When Mn₃V₂Ti (P4/mmm) is calculated with r²SCAN + SOC, the MAE per unit volume is 0.047 MJ/m³ and the E_MCA is 0.0047 meV per magnetic atom. When ordered Mn₃Ga₀.₅Al₀.₅ (P4/mmm) is calculated with r²SCAN + SOC, the MAE per unit volume is -0.96 MJ/m³ and the E_MCA is -0.11 meV per magnetic atom. When IrRhY₂ (P4/mmm) is calculated with DFT-r2SCAN, the V_zz(Ir) is -1.10 ×10²¹ V/m² and the EFG asymmetry (Ir) is 0.00. We ran r²SCAN with HSE06 band edges on Mn_Zn in ordered ZnSe₀.₅S₀.₅ (P3m1) (growth environment in which the defect forms most readily, lattice site 1b (1/3, 2/3, 0.48)) and found that its midgap formation energy is 0.24 eV. When Ca₅Sb₂P (Pnma) is calculated with DFT-HSE06, the calculated smallest valence-to-conduction band separation at the same k-point is 1.06 eV and the calculated SOC-corrected band gap is 0.80 eV. When Ni₄Cr (I4/m) is calculated with r²SCAN + SOC, the orbital moment per Cr atom (M ∥ c) is 0.006 μ_B, the orbital moment per Ni atom (M ∥ c) is 0.002 μ_B, the μ_orb of Cr (spins ∥ a) is 0.011 μ_B and the μ_orb of Ni (spins ∥ a) is -0.008 μ_B. When Al₂ZnCa₈ (C2/m) is calculated with DFT-r2SCAN, the ω_p is 0.89 eV, the root-mean-square Fermi velocity is 2.06 ×10⁵ m/s, the resistivity–mean free path product (ρλ) is 145 ×10⁻¹⁶ Ω m², the plasma frequency along the direction where it is lowest is 0.62 eV, the ħω_p (max) is 1.04 eV and the product of resistivity and electron mean free path along the most favourable axis is 107 ×10⁻¹⁶ Ω m². We ran DD-RSH-CAM on Sbᵢ in hexagonal antiperovskite Ba₃SbN and found that its (2+/+) double donor level above the valence band is 0.04 eV, its (2+/+) double donor level below the conduction band is 1.46 eV, its (+/-) transition level above the valence band is 0.49 eV and its (+/-) transition level below the conduction band is 1.01 eV. We ran DFT-r2SCAN on the LaNb/a-SiO₂ interface (remark: a learned potential made the glass) and found that its unrelaxed W_sep is 1.861 J/m². We ran DFT-r2SCAN on Sn₈IrSr₂ (P4/mmm) and found that its V_zz(Ir) is 2.80 ×10²¹ V/m² and its EFG asymmetry (Ir) is 0.00. We ran DFT-r2SCAN on the V_O–Ge_Ga complex in beta-Ga₂O₃ (remark: Ge_Ga–v_O(+3) is lower with its parts further apart) and found that its metastable (3+/2+) triple donor level above the valence band is 1.69 eV. When SnZnCu₂Te₂Se₂ (C2) is calculated with r²SCAN+rVV10, the Cu a-axis RMS displacement at 298 K is 0.134 Å, the rms displacement of Cu along the b axis at 298 K is 0.131 Å, the r.m.s. amplitude of thermal vibration of Cu along the c-axis at T = 298 K is 0.130 Å, the Zn a-axis RMS displacement at 298 K is 0.119 Å, the rms displacement of Zn along the b axis at 298 K is 0.121 Å and the r.m.s. amplitude of thermal vibration of Zn along the c-axis at T = 298 K is 0.121 Å. When Ni on Ca's site in orthorhombic Ca2Si (Pnma) (site 4c at 0.15 0.25 0.58) is calculated with DFT-HSE06, the (0/-) acceptor level above the valence band is 0.16 eV and the (0/-) acceptor level below the conduction band is 0.55 eV. We ran DFT-r2SCAN on AuSrBaGe₂Si (Fmmm) and found that its EFG asymmetry (Si) is 0.10. We ran DFT-r2SCAN on SnIrSr₂N (P4/mmm) and found that its V_zz(Ir) is -55.5 ×10²¹ V/m² and its EFG asymmetry (Ir) is 0.00. When N_O in α-ZnP₂O₆ (8f site at (0.15, 0.49, 0.46), most favorable growth conditions for the defect) is calculated with r²SCAN with HSE06 band edges (remark: further charges may be stable), the midgap formation energy is 1.38 eV. When IrRhO₄ (I4₁md) is calculated with DFT-r2SCAN, the V_zz(Ir) is -20.4 ×10²¹ V/m², the EFG asymmetry (Ir) is 0.12, the Ir quadrupolar coupling constant C_Q (absolute value) is 402 MHz and the highest nuclear quadrupole resonance frequency of iridium is 201 MHz. When FeMn₂Cr (P4/mmm) is calculated with r²SCAN + SOC, the MAE per unit volume is -0.36 MJ/m³ and the E_MCA is -0.028 meV per magnetic atom. When the 197Au Mössbauer resonance in SnZnAu₂Ba (I4̄m2) is calculated with DFT-r2SCAN, the nuclear quadrupole splitting of Au is 2.13 mm/s, the V_zz(Au) is 20.0 ×10²¹ V/m² and the EFG asymmetry (Au) is 0.14. When Sn₃GaPd₄Sr₂ (P4̄m2) is calculated with DFT-r2SCAN, the 44 component of the elastic stiffness tensor in Voigt notation is 13.0 GPa. We ran r²SCAN with HSE06 band edges on W_Y in WYN₃ (P2₁/m) and found that its (3+/2+) triple donor level above the valence band is 1.43 eV, its (3+/2+) triple donor level below the conduction band is 0.96 eV, its (2+/+) double donor level above the valence band is 1.73 eV, its (2+/+) double donor level below the conduction band is 0.66 eV, its (+/0) donor level above the valence band is 2.14 eV and its (+/0) donor level below the conduction band is 0.25 eV. We ran r²SCAN + SOC on Nb2Fe3Zn (P63/mmc) and found that its orbital moment per Fe atom (M ∥ c) is 0.049 μ_B and its μ_orb of Fe (spins ∥ a) is 0.048 μ_B. When La_Ba in SrBa₃Sb₂O₉ (P1̄) (Wyckoff position 2i (0.01, 1.0, 0.25), at the chemical potential limit that most favours the defect) is calculated with r²SCAN with HSE06 band edges, the midgap formation energy is 0.41 eV. When Fe₅V₂ (I4/mmm) is calculated with r²SCAN + SOC, the MAE per unit volume is -1.70 MJ/m³ and the E_MCA is -0.13 meV per magnetic atom.